First-principles data

α-cristobalite SiO2(101) with 4.9 Q³ silanols/nm², B atom (in BCl2; bonded to 2 Cl, and to O of the surface) of the adsorbed product of the step O-H* + BCl3 → O-BCl2* + HCl, θ = 0.61 nm⁻² by PBEsol ΔSCF on r2SCAN+rVV10 geometries (remark: its lab check passed, but had no case like this; the product may have lower forms) -> boron 1s ionisation energy referred to the adsorbate-free surface's vacuum level after calibration against a single measured line 199.18 eV